According to a search for surface states (r2SCAN), CdCu2SiS4 (Pmn21) has a calculated reach of empty surface states into the gap of 0.00 eV, a calculated reach of filled surface states into the gap of 0.00 eV and a calculated part of the gap that surface states fill of 0.00 eV.